(0001)-oriented α-Al2O3 with a hydroxylated surface (15.3 bridging OH sites/nm²), band of the O-H stretch of OH bonded to two Al (the higher in wavenumber of 2 such; 3 modes per cell) at the reacting site before the step O-H* + SiCl4 → O-SiCl3* + HCl, supercell cross-section 1.4 nm² by PBEsol (remark: such values missed their lab check in r2SCAN+rVV10) -> harmonic band position averaged over modes with intensities as weights 3757 1/cm
monoclinic HfO2 (P21/c), Si–Sn defect pair (Si(Hf)–Sn(Hf)), charge 0, C1 symmetry, local vibrational mode: the 3rd highest of 3 by PBEsol at r2SCAN's lattice (remark: its lab check passed, but had no case like this; may lie within the host's longitudinal optical band) -> harmonic frequency 807 1/cm
alpha-quartz SiO2 (P3221), C–vacancy defect pair (C(Si)–V(O)), charge -2, C1 symmetry, local vibrational mode: the only one, mostly of atoms other than the defect's C, in a phonon gap by PBEsol at r2SCAN's lattice (remark: its lab check passed, but had no case like this; the structure may be metastable in r2SCAN) -> harmonic frequency 942 1/cm
β-Si3N4(0001) functionalized with NH2 at 6.0/nm² and NH at 6.0/nm², band of the antisymmetric N-H stretch of NH2 bonded to Si (one mode per cell) at the reacting site after the step N-H* + MoF6 → N-MoF5* + HF, supercell cross-section 1.5 nm² by rev-vdW-DF2 (remark: such values missed their lab check in r2SCAN+rVV10; the product may have lower forms) -> harmonic vibrational frequency 3483 1/cm